{"formula": "Cd2SnO4", "sg": "Pbam", "case": "(010) surface, 9.9 Å film", "xc": "r2SCAN+rVV10", "specific surface energy [J m-2]": 1.30}
{"formula": "La3AuAl3", "sg": "C2/m", "case": "neutral La vacancy (next to 5 Al, 4 Au and 2 La), 42-atom cell, from the pure elements", "xc": "PBEsol", "formation energy E_f [eV]": 2.56}
{"formula": "CN4NbZr4", "sg": "Cm", "case": "neutral interstitial C (C(i)), 30-atom cell, from the pure elements", "xc": "HSE06", "remark": "doubtful: it includes the strain energy of another functional's geometry", "formation energy E_f [eV]": 4.07}
{"formula": "Hf3Pd2Ru", "case": "(110) film, about 9 Å thick, with Cu for the outermost Pd", "xc": "PBEsol", "nearest-neighbor distance averaged over all atoms [Å]": 2.689, "thickness d from the bottommost to the topmost atom [Å]": 6.943, "first-neighbor distance from a substitutional site to the film's host atoms [Å]": 2.673}